Simulation summary

We ran r²SCAN on MgTiTeO₆ in P3̄1c and found that its shear modulus is 67.8 GPa, its Young's modulus is 173 GPa, its Poisson ratio is 0.28, its density is 4.88 g/cm³, its hydrostatic bulk modulus is 121 GPa and its universal anisotropy index is 0.49.
We ran r²SCAN on Ba₂PdPt₄Ga₃ in P4̄m2 and found that its nearest neighbours (Pt–Ga) is 2.52 Å, its nearest neighbours (Pd–Pt) is 2.70 Å and its nearest neighbours (Ba–Pt) is 3.32 Å.
When recoil-free γ-ray resonance absorption by ruthenium-99 in LuRuB₂ in Pnma is calculated with r²SCAN, the isomer shift against Ru metal (Ru) is -0.17 mm/s, the quadrupole coupling (Ru) is 0.45 mm/s, the field gradient Vzz (Ru) is 5.85 ×10²¹ V/m² and the field gradient's asymmetry (Ru) is 0.87.
We ran r²SCAN on Li₂CrS₃ in C2/c and found that its electrons per atom (filled shells, Cr 3d) is 4.7, its band centre from the Fermi level (filled shells, Cr 3d) is -2.16 eV, its electrons per atom (filled shells, S 3p) is 4.8 and its band centre from the Fermi level (filled shells, S 3p) is -2.40 eV.
When Pd₆Au₅Bi in Immm is calculated with r²SCAN, the computed band gap is 0.00 eV.
We ran r²SCAN on YGe₂ in Cmmm and found that its bulk modulus is 76 GPa.
We ran r2SCAN+rVV10 on Ni2VTe2Se in P21/m and found that its formation energy is -0.43 eV per atom.
When TaNb₆Bi in Pm3̄ is calculated with r²SCAN, the field gradient Vzz (Ta) is 0.00 ×10²¹ V/m², the field gradient Vzz (Nb) is -11.9 ×10²¹ V/m², the field gradient's asymmetry (Nb) is 0.29, the quadrupole coupling size (Nb) is 92.0 MHz, the highest NQR line (Nb) is 15.2 MHz and the field gradient Vzz (Bi) is 0.00 ×10²¹ V/m².
We ran r²SCAN on Cr₃GaC₂ in P6₃/mmc (remark: metallic, and in good metals electrons carry most of the heat) and found that its bulk over shear modulus is 2.27, its longitudinal sound speed is 6.12 km/s, its transverse sound speed is 3.22 km/s, its mean sound speed is 3.60 km/s, its Debye temperature is 484 K and its minimum lattice thermal conductivity is 1.4 W/(m K).
When Sc₂Pd₈Si in Immm is calculated with r²SCAN, the absorption of a small sphere in water (400 to 700 nm) is 13 μm²/μm³ and the absorption of a small sphere in water (700 to 1350 nm) is 5.5 μm²/μm³.
We ran r²SCAN on NaPdNp2S4 in Cmcm and found that its magnetisation is 0.45 T and its spin polarisation at Fermi level is 81 %.
When BaLu2O4 in Fd-3m is calculated with r2SCAN shifted to the HSE06 gap, the refractive index at long wavelengths is 1.90, the electronic permittivity is 3.62, the refractive index at 589 nm is 1.93, the Abbe number is 40, the onset of direct absorption at 1 per μm is 4.95 eV and the computed onset above band gap is 0.51 eV.
When C₁₄H₁₂MnN₂O₆ in P2₁/c is calculated with r2SCAN+rVV10 shifted to the HSE06 gap, the refractive index at long wavelengths is 1.84, the electronic permittivity is 3.40, the refractive index at 589 nm is 1.96, the birefringence at long wavelengths is 0.618, the birefringence at 589 nm is 0.808 and the onset of direct absorption at 1 per μm is 2.58 eV.
We ran r2SCAN+rVV10 on Pb₅GeBr₁₂ in C2/m and found that its nearest neighbours (Ge–Br) is 2.84 Å and its nearest neighbours (Pb–Br) is 3.02 Å.
We ran r²SCAN on Rb2Ni2NpS4 in C2/m and found that its sizes of spin moments (with spin-orbit coupling, Ni) is 1.02 μB, its sizes of spin moments (with spin-orbit coupling, Np) is 3.11 μB and its net spin moment (with spin-orbit coupling) is 0.88 μB per formula unit.
We ran r²SCAN on Cr₄Mn in C2/m and found that its states at the Fermi level per eV per atom of its element (Cr 3d) is 0.53 and its states at the Fermi level per eV per atom of its element (Mn 3d) is 0.90.